Calculated properties

Task: estimate the r²SCAN result for orthorhombic Mg₂LaCd₃ (Amm2).
Answer: average distance from Cd to its 14 nearest neighbors 3.418 angstrom

Q: What does r²SCAN give for orthorhombic ordered Sc₂AgZn₀.₂₅Cd₀.₇₅ (Fmm2)?
A: The average distance from Cd to its 14 nearest neighbors is 3.195 angstrom.

Task: estimate the r²SCAN result for orthorhombic ordered MgZn₀.₅Cd₁.₅Hf (Fmmm).
Answer: average distance from Cd to its 14 nearest neighbors 3.157 angstrom